| Formula | Space group | System | Theory | Remark | Result | expt. |
|---|---|---|---|---|---|---|
| In4Se3 (tetraindium triselenide) | Pnnm | ε_biax = +2.4% in the (001) plane | HSE03 | doubtful: the step to a band edge, which was taken from another method's bands, may not hold here | computed lowest direct bandgap 0.384 eV | unstrained In4Se3 (Pnnm): band gap 0.65 eV |
| PdSn | Pnma | ε_biax = -1% in the (100) plane | r²SCAN | - | first-shell Pd bond distance (max.) 3.215 Å; lattice strain Δd/d_0 of the (100) planes 1.312 % | - |